Calculated properties

1. cubic Bi5 O12 Y3 [I-43m], at 300 K: r2SCAN meta-GGA lattice thermal conductivity κL 1.2 W/(m K), isotope-pure lattice thermal conductivity (LTC) 1.2 W/(m K), κ_lat (grain size 100 nm) 1.0 W/(m K), lattice component of thermal diffusivity 0.60 mm²/s, volumetric heat capacity at constant volume 2.06 MJ/(m³ K), heat-capacity-weighted anharmonic linewidth-to-frequency ratio in percent 5.5
2. Ga2Te2S [Cc], at 600 K: r²SCAN+rVV10 κL along a in a single 100 nm grain 1.2 W/(m K), grain-interior phonon thermal conductivity parallel to b at 100 nm grain size 1.2 W/(m K), lattice thermal conductivity κL of an individual 100 nm crystallite along the c axis 1.6 W/(m K)
3. cubic Al3 B6 Ni20 [Fm-3m]: r2SCAN meta-GGA averaged Ni self-IFC 193 N/m, averaged Al self-IFC 123 N/m, averaged B self-IFC 177 N/m
4. tetragonal H4 Na2 Pd1 [I4/mmm]: HSE06 hybrid DFT ion-clamped dielectric constant 3.18, refractive index n 1.78, birefringence Δn 0.062, sub-gap reflectivity R 0.079, optical polarizability 9.10 Å³ per formula unit
5. orthorhombic Mn3 Pt5 [Cmmm]: GGA-PBEsol Drude plasma energy ħω_p in the majority-spin channel 3.4 eV, Fermi-level DOS of majority-spin electrons 0.20 per eV per atom, λep for majority-spin carriers 0.15, transport EPC parameter in the majority spin channel 0.15, Drude plasma energy ħω_p in the minority-spin channel 2.6 eV, minority-spin density of states at the Fermi level 0.26 per eV per atom
6. tetragonal As4 Be1 Si2 Zn1 [I-4]: r2SCAN meta-GGA (remark: signs depend on the cell's orientation) electro-optic coefficient r63 1.56 pm/V, electro-optic coefficient r41 1.50 pm/V, electro-optic coefficient r51 0.14 pm/V, electro-optic coefficient r13 0.11 pm/V
7. monoclinic BEL (La₂Be₂O₅) [C2/c], holes: r²SCAN with spin–orbit coupling Seebeck coefficient (1e+18 cm⁻³ doping, 300 K) 604 uV/K, Seebeck coefficient (1e+19 cm⁻³ doping, 300 K) 408 uV/K, Seebeck coefficient (1e+20 cm⁻³ doping, 300 K) 223 uV/K, Seebeck coefficient (1e+21 cm⁻³ doping, 300 K) 89 uV/K
8. ThCr2Si2-type LaCo2Si2 [I4/mmm]: r2SCAN meta-GGA average frequency weighted by the La partial VDOS 115 cm-1, average frequency weighted by the Co partial VDOS 207 cm-1, average frequency weighted by the Si partial VDOS 306 cm-1